DFT results

[HSE06] ClCs4I4Tl (No. 79): theoretical electronic band gap = 4.65 eV
[PET-OMat-S (machine-learned potential)] iron tetraboride (No. 71) (remark: without LO-TO splitting): ω_max(Γ) = 942 cm-1
[r²SCAN] Heusler Ni2SnV (No. 225) (remark: without LO-TO splitting): ω_max(Γ) = 217 cm-1
[MACE-MPA-0 (machine-learned potential)] Li2NNa (No. 119) (remark: without LO-TO splitting): ω_max(Γ) = 693 cm-1